Relaxed structures from a DFT study of the reaction SiH3N(CH3)2* → N(CH3)2* + SiH3* on Ni-terminated δ-Ni2Si(100) (axes b < a < c) precovered with 2.9 CH2CHCH2 per nm²

They can include metastable forms and reference structures, such as a clean host or a free molecule. Learned potentials proposed many of the starting structures, and made any amorphous part.

A slab (C9H15Ni48Si24), relaxed in rev-vdW-DF2 with the first 32 atoms held:
96
Lattice="10.2355 0 0 -0.551 10.2207 0 0 0 25" pbc="T T F"
Ni 0.311 1.679 6
Ni 7.85 4.234 6
Ni 5.154 6.789 6
Ni 2.457 9.344 6
Ni 4.737 0.949 6.646
Ni 2.041 3.504 6.646
Ni 9.58 6.059 6.646
Ni 6.883 8.614 6.646
Si 9.008 0.055 6.872
Si 6.311 2.61 6.872
Si 3.615 5.165 6.872
Si 0.918 7.72 6.872
Si 2.542 1.332 7.232
Si -0.155 3.887 7.232
Si 7.384 6.443 7.232
Si 4.687 8.998 7.232
Ni 8.507 2.226 7.459
Ni 5.81 4.782 7.459
Ni 3.114 7.337 7.459
Ni 0.417 9.892 7.459
Ni 6.777 0.401 8.104
Ni 4.081 2.956 8.104
Ni 1.384 5.511 8.104
Ni 8.923 8.067 8.104
Ni 0.762 2.154 8.508
Ni 8.3 4.709 8.508
Ni 5.604 7.264 8.508
Ni 2.907 9.819 8.508
Ni 9.268 0.329 9.154
Ni 6.571 2.884 9.154
Ni 3.874 5.439 9.154
Ni 1.178 7.994 9.154
Si 5.003 1.213 9.303
Si 2.29 3.783 9.287
Si 9.836 6.337 9.321
Si 7.147 8.885 9.327
Si 0.669 10.162 9.72
Si 8.758 2.472 9.751
Si 6.051 5.035 9.792
Si 3.348 7.6 9.75
Ni 2.785 1.593 9.885
Ni 0.075 4.149 9.909
Ni 7.627 6.7 9.927
Ni 4.936 9.243 9.912
Ni 4.485 3.382 10.522
Ni 7.237 0.871 10.618
Ni 1.837 5.997 10.615
Ni 9.412 8.581 10.567
Ni 0.275 1.604 11.125
Ni 7.875 4.17 11.087
Ni 5.097 6.812 11.081
Ni 2.385 9.308 11.091
Ni 4.701 0.875 11.514
Ni 1.972 3.484 11.491
Ni 9.539 6.005 11.539
Ni 6.839 8.575 11.548
Si 2.47 1.279 12.144
Si 6.225 2.525 12.056
Si 3.535 5.083 12.07
Si 0.825 7.659 12.073
Si 8.424 10.175 12.099
Si -0.203 3.834 12.229
Ni 5.75 4.719 12.214
Si 4.64 8.947 12.227
Si 7.333 6.386 12.251
Ni 3.05 7.285 12.55
Ni 8.445 2.151 12.559
Ni 0.407 9.838 12.679
Ni 3.97 2.854 12.862
Ni 8.86 7.989 12.859
Ni 6.703 0.331 12.995
Ni 1.318 5.442 12.992
C 2.629 1.766 14.178
C 2.249 0.334 14.321
H 2.53 9.846 14.313
H 1.806 2.439 14.44
C 8.104 2.045 14.577
C 2.987 7.016 14.57
H 3.563 2.027 14.729
C 0.422 10.098 14.712
H 7.422 2.877 14.796
C 1.693 6.409 14.833
H 3.857 6.385 14.796
C 7.586 0.717 14.853
H 9.123 2.231 14.942
C 6.228 0.369 14.982
H 0.224 0.616 15.003
C 1.444 5.035 14.989
H 0.854 7.093 14.998
H 3.099 8.033 14.967
H 7.773 10.148 15.03
H 5.482 1.154 15.131
H 2.289 4.36 15.149
H 0.339 9.129 15.208
H 0.486 4.714 15.403
H 5.423 9.606 15.38
